DFT results

Zr3Os3BeSi2 (space group P-62m) by r²SCAN -> mean atomic volume 15.2 Å^3/atom
MnZn2 (space group Fd-3m) by r²SCAN -> ΔHf -0.10 eV/atom
CuCd4O5 (space group I4/m) by r²SCANh (remark: the magnetic order is undecided) -> maximum local magnetic moment 0.72 Bohr magnetons, volume magnetization μ0M 0.00 T, ferromagnetic stabilization energy relative to the lowest competing magnetic order -1 meV per magnetic atom
Fe3TaSe5 (space group Pc) by r²SCAN+rVV10 -> maximum local magnetic moment 3.01 Bohr magnetons, volume magnetization μ0M 0.00 T, ferromagnetic stabilization energy relative to the lowest competing magnetic order -184 meV per magnetic atom
Ga2SbAs (space group Pna21) by r²SCAN+rVV10 -> mean atomic volume 25.3 Å^3/atom
MgMnTc2O6 (space group R3) by r²SCAN+U (remark: the magnetic order is undecided) -> maximum local magnetic moment 4.07 Bohr magnetons, volume magnetization μ0M 0.00 T, ferromagnetic stabilization energy relative to the lowest competing magnetic order -132 meV per magnetic atom
LiLa2Mg2Ge3 (space group C2/m), no spin by r²SCAN -> mean atomic volume 23.5 Å^3/atom
Li3Ni2N2 (space group Pmm2) by r²SCAN -> ρ_calc 3.27 g/cm3, decomposition energy ΔEd (compound minus competing phases) 57 meV per atom, cohesive energy 3.70 eV/atom, density of states at the Fermi energy 0.27 per eV per atom
Cd3Te2Se (space group Imm2) by r²SCAN+rVV10 -> ρ_calc 5.73 g/cm3, decomposition energy ΔEd (compound minus competing phases) 8 meV per atom, cohesive energy 2.53 eV/atom
Bi (space group P-3m1) by r²SCAN+rVV10 -> ΔHf 0.06 eV/atom
Y5VB6C3 (space group P3m1) by r²SCAN (remark: the magnetic order is undecided) -> maximum local magnetic moment 0.30 Bohr magnetons, volume magnetization μ0M 0.02 T, Fermi-level spin polarization magnitude 25 %, ferromagnetic stabilization energy relative to the lowest competing magnetic order 0.0 meV per magnetic atom
LuCr2Zn4 (space group I4/mmm) by r²SCAN -> maximum local magnetic moment 3.21 Bohr magnetons, volume magnetization μ0M 0.00 T, Fermi-level spin polarization magnitude 0.00 %, ferromagnetic stabilization energy relative to the lowest competing magnetic order -626 meV per magnetic atom
TiTcO4 (space group P1) by r²SCAN+U -> incompressibility 241 GPa
Sr4Mg3Zn5P8 (space group P3m1), (02-21) surface by r²SCAN -> surface energy 0.53 J/m²
La3Cu3MnO7 (space group R3m) by r²SCAN+U -> mean atomic volume 17.3 Å^3/atom
KBaAlO3 (space group Cc) by r²SCAN -> mean atomic volume 15.5 Å^3/atom
Co2B6O9F3(NO3) (space group R-3) by r²SCAN+U+rVV10 -> ΔHf -2.17 eV/atom
SrFe4C3 (space group P4/mmm) by r²SCAN -> mean atomic volume 11.8 Å^3/atom
RbBaNbO4 (space group P4/nmm) by G0W0 from r²SCAN -> theoretical minimum direct gap minus fundamental gap from G0W0, excluding exciton binding 0.23 eV
TiRu2O7 (space group P21/c) by r²SCAN+rVV10 -> ρ_calc 5.62 g/cm3, decomposition energy ΔEd (compound minus competing phases) 59 meV per atom, cohesive energy 5.53 eV/atom
BaSrY2S5 (space group C2/m) by r²SCAN -> ΔHf -2.41 eV/atom
Cu2CoSe3 (space group Cc) by r²SCAN+rVV10 -> ΔHf -0.20 eV/atom
CuGaO3 (space group Ibca) by r²SCAN -> mean atomic volume 10.0 Å^3/atom
Cs3Fe3Os4O16 (space group P-43m), transition: Curie by r²SCAN+U fit to orders, Monte Carlo -> Curie point from a fit to magnetic orderings 663 K